Computed values

1. Sr3CaAg4 in P4/mmm: r2SCAN-L mean density of states in a window of roughly ±0.4 eV centred on E_F 0.709 states/eV per atom
2. Sc4Ru7Ge6 in Im-3m, Ir substituting for Ru (6-fold site), 1 in 14: HSE06 mean density of states in a window of roughly ±0.4 eV centred on E_F 0.488 states/eV per atom